Formula & Space group & Theory & Calculated band gap [eV] \\
\hline
YRh5SnP2 & #123 & HSE06 hybrid DFT & 0.00 \\